Q: What does DFT-PBEsol give for cubic BaTiO₃ (Pmmm initial structure)?
A: The calculated smallest direct gap is 1.912 eV.
In experiments on it, the band gap is 3.41 eV (thermal gap from high-temperature equilibrium conductivity (above 600 C), conductivity minimum vs PO2).

Task: estimate the DFT-PBEsol result for MnRhNiSn in F-43m (at p = 15 GPa).
Answer: volume 13 Å³/atom

Task: estimate the rSCAN result for MoSn₂S₆ in C2/m (-3.6% (001) biaxial strain).
Answer: net moment 0.1 μB/atom

Q: What does DFT (r2SCAN) give for Y₃Sc₂AlN₆ in P2/m?
A: The volume is 13 Å³/atom.

Task: estimate the DFT-PBEsol result for BaCuNiSb2 in I-4m2.
Answer: volume 23 Å³/atom

Task: estimate the PET-MAD-S 1.6 (machine-learned potential) result for PbSb₂Te₄ in R-3m (remark: doubtful: it includes the strain energy of another functional's geometry).
Answer: energy of formation -0.2 eV/atom

Q: What does DFT-PBE give for ZrTi₅N₄O₆ in Cm (-1% (001) biaxial strain) (remark: doubtful)?
A: The mean electron mass is 1.18 m_e.

Task: estimate the DFT-PBEsol result for Pd₃CoSe₂Te₂ in P3m1 (remark: doubtful: it includes the strain energy of another functional's geometry).
Answer: energy of formation -0.2 eV/atom

Q: What does DFT (LDA) give for Ge₂Ga₂Te₅ in P-3m1?
A: The density of states within about 0.2 eV of the Fermi level is 0.434 states/eV per atom.

Task: estimate the DFT-PBEsol result for LaIn₃ in Pm-3m.
Answer: bulk modulus 60 GPa

Q: What does DFT (r2SCAN) give for Ca₂Cr₂O₅ in Pbam (remark: not the ground state)?
A: The longest distance from O to its first shell of neighbours is 1.965 Å.

Q: What does DFT-PBE give for ScGaN₂ in P4/mmm (+1.5% (001) biaxial strain)?
A: The lattice constant a is 3.163 Å, the lattice constant c is 4.386 Å, the density is 5.401 g/cm³, the mean distance to the nearest neighbour is 2.193 Å, the shortest distance from Sc to its first shell of neighbours is 2.193 Å and the longest distance from Sc to its first shell of neighbours is 2.236 Å.